First-principles data

The (11-20) face of InAlAsSb (R3m, #160) (slab thickness = 8.6 Å) was studied in PBEsol, where its electron affinity equals 4.08 eV. Neutral V_Hf in a sheet of HfZrPtS6 (36-site supercell) was studied in r²SCAN+rVV10, where its electron affinity equals 6.62 eV. The (11-20) surface of CdZnSe2 (R3m) (4.1 Å film) was studied in PBEsol, where its electron affinity equals 3.67 eV. Within BLYP, a two-dimensional structure of Ga6TeSe5 (remark: doubtful) is found to have an electron affinity of 3.75 eV. Within PBE, the (010) face of ordered In0.8Al0.2As (Cm, #8) (slab thickness = 8.6 Å) is found to have an electron affinity of 4.04 eV. A two-dimensional structure of ordered MoSe0.5Te1.5 (P2_1/m, #11) (1-layer) was studied in PBEsol (remark: doubtful), where its electron affinity equals 3.99 eV. Within HSEsol, neutral V_S in a sheet of SnS2 (36-site supercell) (remark: doubtful) is found to have an electron affinity of 5.04 eV. A two-dimensional structure of Cr2ICl2Br3 was studied in MS2, where its electron affinity equals 4.33 eV.